Simulation summary

* LiMgCl2Br (P21/m), (010) surface, 11.3 Å film: r2SCAN+D3(BJ) valence band maximum below the vacuum level 7.4 eV
* tetragonal AgAuGe$_2$La(100) (I$\bar{4}$m2, No. 119), thickness t = 6.5 Å: HSE06 vacuum work function 3.9 eV
* orthorhombic Ir$_4$V$_3$W (Imm2, No. 44): r2SCAN D$_{calc}$ 16.40 g cm⁻³, average nearest-neighbor distance 2.507 Å, unit-cell edge length a 5.596 Å, lattice parameter b 6.826 Å, lattice constant c 5.860 Å, average distance between V and its 11 nearest neighbours 2.669 Å
* triclinic Nb$_3$Ni$_5$Sb$_5$ (P1, No. 1), Mn dopant on a Nb site (site 1 of 2), on 1 of 6 sublattice sites: LDA (remark: doubtful: the moment doesn't fit the electron count, so bands are partly filled on this k-mesh) calculated energy of the lowest unoccupied state relative to the highest occupied state 0.000 eV
* hexagonal CuSnZr(11$\bar{2}$0) (P6$_3$mc, No. 186), thickness t = 6.6 Å: r2SCAN+D3(BJ)-ATM calculated band gap 0.0 eV
* (100)-oriented monoclinic In2GaAlTe4 surface (C2, no. 5), film 10.5 angstroms in thickness: WC (remark: doubtful: the cells may differ in a second way, such as a distortion that only some of them made, so their differences needn't come from the stated change) conduction band minimum below the vacuum level 4.7 eV
* cubic CuMoTi$_2$ (Fm$\bar{3}$m, No. 225), neutral vacancy on the Cu sublattice, pure-element reservoirs, 32-atom supercell: PBEsol defect formation energy 2.0 eV
* trigonal S$_5$Te$_3$V$_2$W$_2$ (P3m1, No. 156), Sb dopant on a W site (next to 6 Te), on 1 of 6 sublattice sites: r2SCAN+rVV10 density of states within about 0.4 eV of the Fermi energy 0.382 states/eV per atom, spin polarization near the Fermi level -5.20 %, total spin magnetic moment of the cell 5.848 μB, max. atomic spin moment m$_s$ 1.111 μB
* AcNaTe$_2$, film with its surfaces parallel to the (11$\bar{2}$0) planes, film thickness ~9 Å, {110}-oriented with respect to the parent cubic axes, Sb in place of the outermost Ac: PBEsol conduction band minimum below the vacuum level 3.9 eV
* rhombohedral CoMg$_2$O$_6$W (R3, No. 146): HSE06 unit-cell edge length a 5.134 Å, lattice constant c 13.90 Å
* orthorhombic O$_3$PdRa$_2$(010) (Immm, No. 71), thickness t = 8.2 Å: PBEsol E$_{surf}$ 0.8 J/m²
* Ruddlesden-Popper Ba2ZrO4 (I4/mmm), Rb substituting for Ba, 1 in 10: PBEsol (remark: doubtful) total spin magnetic moment of the cell 0.407 μB, max. atomic spin moment m$_s$ 0.055 μB
* tetragonal AuMgY$_2$(110) (P4/mmm, No. 123), thickness t = 10.4 Å: HSE06 calculated band gap 0.0 eV
* In6N2P3Sb (Pm), Ge substituting for P (site 3 of 3), 1 in 6: r2SCAN density of states within about 0.4 eV of the Fermi energy 0.143 states/eV per atom
* cobalt, film with its surfaces parallel to the (0001) planes, approx. thickness 10 Å, Rh instead of the outermost Co: PBEsol spin polarization near the Fermi level -18.14 %, max. atomic spin moment m$_s$ 1.716 μB
* hexagonal Be$_2$Hf(11$\bar{2}$0) (P6/mmm, No. 191), thickness t = 7.5 Å: HSE06 density of states within about 0.2 eV of the Fermi energy 0.653 states/eV per atom
* monoclinic Ag$_2$S$_3$Si (P2$_1$/c, No. 14): HSE06 enthalpy of formation -0.5 eV per atom
* TaRh2Al (P4/mmm), (110) surface, 4.1 Å film: HSE06 (remark: doubtful: it includes the strain energy of another functional's geometry) E$_{surf}$ 2.5 J/m²
* orthorhombic cobalt monogermanide(100) (Pnma, No. 62), thickness t = 5.4 Å: HSE06 (remark: doubtful) vacuum work function 4.7 eV
* AlCuZn$_2$, film with its surfaces parallel to the (100) planes, approximately 9 Å thick, indexed in the ordered unit cell, with In on the outermost Al sites: PBEsol average nearest-neighbor distance 2.580 Å, geometric thickness (center to center of the outermost atoms) 7.414 Å, shortest interatomic distance between a substituted site and the remainder of the film 2.682 Å
* La4SbTe7 (P-4m2): rMS-RPBEl (remark: doubtful) density of states within about 0.4 eV of the Fermi energy 0.192 states/eV per atom
* orthorhombic Al$_3$Cu$_4$Zn (Pmma, No. 51), neutral Zn antisite on the Cu site (site 2 of 2), pure-element reservoirs, 32-atom supercell: PET-OMat-S (machine-learned potential) defect formation energy 0.6 eV
* NiAs-type barium oxide(10$\bar{1}$0) (P6$_3$/mmc, No. 194), thickness t = 13.0 Å: PBEsol E$_{surf}$ 0.7 J/m²
* perovskite O$_3$ScV: HSE06 net spin moment 0.4 Bohr magnetons per atom
* trigonal Hf$_4$Se$_7$Te (P3m1, No. 156), neutral vacancy on the Se sublattice (site 7 of 7), 36-site supercell: rVV10 density of states within about 0.4 eV of the Fermi energy 0.345 states/eV per atom
* paolovite (Pd$_2$Sn), (010) surface plane, thickness t = 8.7 Å: PET-OMat-S (machine-learned potential) E$_{surf}$ 1.0 J/m²
* Cs2SeF4Cl2 (I4/m), (101) surface, 17.4 Å film: HISS+SOC calculated band gap 4.4 eV
* beta-ferrous sulfate, neutral H interstitial, pure-element reservoirs, 48-atom supercell: r2SCAN defect formation energy 2.0 eV
* tetragonal CuNa$_5$O$_2$Te (P4/mmm, No. 123), neutral Cu self-interstitial, 36-site supercell: r2SCAN maximum atomic displacement in the host lattice 0.138 Å
* orthorhombic Fe$_3$O$_3$Se$_2$Sr$_2$ (Pbam, No. 55), Sb dopant on a Se site, on 1 of 8 sublattice sites: PBEsol substitution energy E$_{sub}$ 1.7 eV
* cubic AsRhTi (F$\bar{4}$3m, No. 216): PBEsol electron band mass 0.59 m_0
* tetragonal Fe$_3$Ti$_2$Zr(110) (P4/mmm, No. 123), thickness t = 6.3 Å: PBEsol density of states within about 0.2 eV of the Fermi energy 1.080 states/eV per atom, spin polarization near the Fermi level -46.74 %, max. atomic spin moment m$_s$ 1.424 μB